First-principles data

Formula, Space group, Case, Method, Remark, Result
InGaPAs (11-20), P3m1, film thickness 8.1 Å, DFT-PBEsol, -, calculated band gap 1.41 eV
ordered Ge0.5Si0.5O2, C2221, "neutral Si_Ge, 24-atom supercell", DFT-PBEsol, -, average outward breathing displacement of the defect's nearest neighbours -0.121 angstrom; maximum atomic displacement in the host lattice 0.140 angstrom
NbSb3O10, Cm, -, SevenNet-0 (machine-learned potential), -, bulk modulus B0 98 GPa
ordered Ta0.25Nb0.75N, P-6m2, "Hf_Nb, 1 of 9 replaced", r2SCAN+rVV10, doubtful: it includes the strain energy of another functional's geometry, ΔE_sub -0.66 eV